Task: estimate the r²SCAN+rVV10//rev-vdW-DF2 result for the dissociation of Zn(C$_{2}$H$_{5}$)(hfac)* into Zn(C$_{2}$H$_{5}$)* and hfac* on Cu(111) (hfac: hexafluoroacetylacetonate) (remark: the same calculation in rev-vdW-DF2 missed its lab check).
Answer: transition-state energy relative to the adsorbed reactant 0.25 eV and apparent activation energy relative to the gas-phase reactant -1.35 eV

Q: What does r²SCAN+rVV10//rev-vdW-DF2 give for SiI$_{2}$OC(CH$_{3}$)(CHC(CH$_{3}$)(O))_ad → acac_ad + SiI$_{2}$_ad on RuSi(110) (CsCl prototype, Ru/Si termination) (acac: acetylacetonate) (remark: the same calculation in rev-vdW-DF2 missed its lab check)?
A: The transition-state energy relative to the adsorbed reactant is 1.25 eV.